SCAN run on Gd2 O2 Se1 (#164), uniaxially strained by +1.5% along [0001], zero transverse strain finished: net moment = 2.80 μB/atom